First-principles data

1. amorphous HfO2 with 6.7 OH groups/nm², N atom (bonded to 2 H and C, and to Hf of the surface) of intact adsorbed tBuNH2, adsorbed at a surface density of 0.84 × 10¹⁴ per cm²: HSE06 ΔSCF on r2SCAN+rVV10 geometries (remark: its lab check passed, but had no case like this; one small patch, and a learned potential made the glass) EB(N 1s) (adsorbate-free surface E_vac = 0, calibrated to one experimental line) 404.26 eV
2. AlN(0001) with H2O adsorbed on a quarter of the first-layer Al atoms and OH on all the others, N atom (in C8H26HfN4; bonded to H, 2 C and Hf; donating an H bond to O; one of 2 alike) of reacted Hf(NMe2)4 (turned into C8H26HfN4 (with H2 from the slab, on O)), adsorbed at a surface density of 1.00 × 10¹⁴ per cm²: PBEsol ΔSCF on r2SCAN+rVV10 geometries (remark: its lab check passed, but had no case like this; the slab has an unscreened polarization field; the surface is metastable, as it has a lower form; the slab's own field lowers the top's lines by roughly 0.55 eV against the substrate's; other products may be lower) EB(N 1s) (adsorbate-free surface E_vac = 0, calibrated to one experimental line) 405.19 eV, ΔBE(N 1s) vs. the substrate peak 3.29 eV
3. pristine Cu(100), N atom (in C6H18N3Sn; bonded to 2 C and Sn, and to Cu of the surface) of reacted Sn(NMe2)4 (split into C6H18N3Sn (on Cu) and C2H6N (on Cu)), adsorbed at a surface density of 0.99 × 10¹⁴ per cm²: PBEsol ΔSCF on r2SCAN+rVV10 geometries (remark: its lab check passed, but had no case like this; other products may be lower) N 1s core-level binding energy (CLBE, Fermi-level reference, aligned to one measured peak) 398.19 eV